Simulation summary

compound  space group  system  theory  result
tetragonal Ag₈Ni  I4/mmm  -  SevenNet-l3i5 (machine-learned potential)  formation energy 0.09 eV per atom
trigonal MoTiGaC  P-3m1  -  HSE06  DOS near EF (about ±0.2 eV) 0.205 states/eV per atom
trigonal BeCd₅O₆  P3m1  -  HSE06  average electron effective mass 0.21 mₑ
tetragonal ZrNbV₂N₄  P4/mmm  -  PET-OMat-S (machine-learned potential)  c44 100.9 GPa; Voigt-Reuss-Hill Poisson ratio ν_VRH 0.269; vL (polycrystal) 8.069 km s⁻¹; polycrystalline transverse sound velocity 4.534 km s⁻¹; ΘD (elastic) 687.4 K
trigonal CdZnO₂  P3m1  -  PBEsol  average volume per atom 13.9 Å³/atom
tetragonal In₄GaN₅  I-4  biaxially strained by +1.2% in the (001) plane  r²SCAN  average volume per atom 14.8 Å³/atom
tetragonal Co₃PtNi₄  P4/mmm  -  EAM (force field)  c44 100.8 GPa; Voigt-Reuss-Hill Poisson ratio ν_VRH 0.341; vL (polycrystal) 4.918 km s⁻¹; polycrystalline transverse sound velocity 2.413 km s⁻¹; ΘD (elastic) 358.5 K
monoclinic W₂O₅  C2/c  -  MGGAC  DOS near EF (about ±0.4 eV) 0.359 states/eV per atom
Sb2TeO6  Ccce  -  HSE06  average volume per atom 13.5 Å³/atom
tetragonal Nb₃Au₅  P4/mmm  -  PBEsol  R at 589 nm 55.76 %; refractive index n (λ = 589 nm) 3.707; imaginary part of the refractive index at 589 nm 3.370; refractive index n (λ = 193 nm) 1.573; imaginary part of the refractive index at 193 nm 2.211
monoclinic SrMnCl₄  P2/m  up-up-down spin configuration  PBEsol+SOC  magnetization M 0.28 Bohr magnetons per atom
orthorhombic Co₃Ni₇  Amm2  -  PET-OMat-S (machine-learned potential)  min. optical phonon freq. at Γ (imag. as negative) 132.1 cm-1